First-principles data

Sc3C2Br (P-3m1), on the lattice of Sc3C2Cl / DFT (PBEsol) / lowest optical phonon at the zone centre (negative if imaginary): 101.0 cm⁻¹
CdZn3S4 (P3m1) / DFT (PBEsol) / lowest optical phonon at the zone centre (negative if imaginary): 40.67 cm⁻¹
AgAl3 (P4/mmm), -3% biaxial strain in the (001) plane / EAM (force field) / lowest optical phonon at the zone centre (negative if imaginary): 91.64 cm⁻¹
Cd2STe (P3m1), +3% biaxial strain in the (0001) plane / PET-OMat-S (machine-learned potential) / lowest optical phonon at the zone centre (negative if imaginary): 34.66 cm⁻¹
ScAlN2 (P3m1), at 20 GPa / DFT (PBEsol) / lowest optical phonon at the zone centre (negative if imaginary): 189.1 cm⁻¹ / mean electronic relative permittivity: 6.184 / long-wavelength refractive index (mean over directions): 2.487 / birefringence (extraordinary less ordinary index): 0.131
CaMg2As2 (P-3m1), +1.6% biaxial strain in the (0001) plane, other dimensions held / DFT (PBEsol) / lowest optical phonon at the zone centre (negative if imaginary): 106.7 cm⁻¹ / mean electronic relative permittivity: 9.246
MgCdTe2 (P-4m2) / SevenNet-l3i5 (machine-learned potential) / lowest optical phonon at the zone centre (negative if imaginary): 36.69 cm⁻¹
B2 CoGa (Pm-3m), -2.4% uniaxial strain along [110] / PET-OMAD-S (machine-learned potential) / lowest optical phonon at the zone centre (negative if imaginary): 228.8 cm⁻¹
cubic Cs3AlF6 / r2SCAN meta-GGA / lowest optical phonon at the zone centre (negative if imaginary): -33.25 cm⁻¹ / mean electronic relative permittivity: 2.207 / long-wavelength refractive index (mean over directions): 1.486 / birefringence (extraordinary less ordinary index): 0.000
BaTiO3 (Amm2), -2.4% biaxial strain in the (100) plane / revPBE / lowest optical phonon at the zone centre (negative if imaginary): -189.8 cm⁻¹
Al3GaN4 (Pm-3m), at 4 GPa / revPBE / lowest optical phonon at the zone centre (negative if imaginary): 221.7 cm⁻¹
KLuS2 (R-3m), +3% biaxial strain in the (10-10) plane / r2SCAN meta-GGA / lowest optical phonon at the zone centre (negative if imaginary): 86.57 cm⁻¹ / mean electronic relative permittivity: 4.434 / long-wavelength refractive index (mean over directions): 2.106
SnS2, sheet, +1.5% biaxial strain in its plane / PET-MAD-S 1.6 (machine-learned potential) / lowest optical phonon at the zone centre (negative if imaginary): 189.4 cm⁻¹
SnSi4C5 (P3m1) / SevenNet-l3i5 (machine-learned potential) / lowest optical phonon at the zone centre (negative if imaginary): 96.52 cm⁻¹
Se (P3_121), +1.2% shear strain between [0001] and [11-20] / PBE+D3(BJ) / lowest optical phonon at the zone centre (negative if imaginary): 126.7 cm⁻¹
SnC2O6 (C222) / DFT (PBE) / lowest optical phonon at the zone centre (negative if imaginary): -260.4 cm⁻¹
cotunnite-type CaH2 (Pnma), -0.8% biaxial strain in the (010) plane / DFT (PBE) / lowest optical phonon at the zone centre (negative if imaginary): 119.7 cm⁻¹ / mean electronic relative permittivity: 4.472 / long-wavelength refractive index (mean over directions): 2.115
In4Se3S (Pm-3m), -1.5% uniaxial strain along [111] / DFT (PBEsol) / lowest optical phonon at the zone centre (negative if imaginary): 34.26 cm⁻¹
Heusler FeCo2Ge / DFT-LDA / lowest optical phonon at the zone centre (negative if imaginary): 214.8 cm⁻¹
antifluorite Li2Se / PBE+D2 / lowest optical phonon at the zone centre (negative if imaginary): 329.7 cm⁻¹ / mean electronic relative permittivity: 4.339 / long-wavelength refractive index (mean over directions): 2.083 / birefringence (extraordinary less ordinary index): 0.000
romarchite (SnO), -2.25% biaxial strain in the (001) plane / PBE+rVV10L / lowest optical phonon at the zone centre (negative if imaginary): 113.9 cm⁻¹
NaLaTiO4 (I4mm) / SevenNet-l3i5 (machine-learned potential) / lowest optical phonon at the zone centre (negative if imaginary): 62.56 cm⁻¹
Li2CaI4 (P-42m) / PET-OMAD-S (machine-learned potential) / lowest optical phonon at the zone centre (negative if imaginary): 28.29 cm⁻¹
VHf7Si8 (Pmmm) / PET-OMAD-S (machine-learned potential) / lowest optical phonon at the zone centre (negative if imaginary): -62.44 cm⁻¹